Calculated properties

At the G0W0@ωB97X-D3(BJ)//ωB97X-D3(BJ) level, gaseous GeMe2(CF3) (name: dimethyl(trifluoromethyl)germanium) (remark: not checked against measurements) shows a vertical ionization energy from occupied level 1 (counted from the HOMO, degenerate levels as one) of 8.6 eV, a vertical ionization energy from occupied level 2 (counted from the HOMO, degenerate levels as one) of 11.2 eV, a vertical ionization energy from occupied level 3 (counted from the HOMO, degenerate levels as one) of 11.3 eV, a vertical ionization energy from occupied level 4 (counted from the HOMO, degenerate levels as one) of 11.5 eV, a vertical ionization energy from occupied level 5 (counted from the HOMO, degenerate levels as one) of 11.6 eV and a vertical ionization energy from occupied level 6 (counted from the HOMO, degenerate levels as one) of 14.6 eV.

According to r2SCAN, the Mg(Sc)–N(O) center in cubic Sc₂O₃ (charge 0, C1 symmetry, atom: the defect's Mg, with 5 O as neighbours) has a highest local vibrational mode (LVM) frequency with only this atom allowed to move of 374 cm-1, a ν̃_E (intermediate-stiffness axis, all other atoms fixed) of 338 cm-1 and an Einstein wavenumber along the softest principal axis (all other atoms fixed) of 301 cm-1.